a-HfO₂ with F coverage of 6.7 nm⁻², Cl atom (bonded to Ti, and to 2 Hf of the surface) of intact adsorbed TiCl4, surface coverage 0.84 nm⁻² / PBEsol ΔSCF on r2SCAN+rVV10 geometries (remark: its lab check passed, but had no case like this; one small patch, and a learned potential made the glass; the surface is metastable, as it has a lower form; a bond of the surface opens) / Cl 2p3/2 BE (vs. E_vac of the adsorbate-free surface, one-point calibration to experiment): 204.67 eV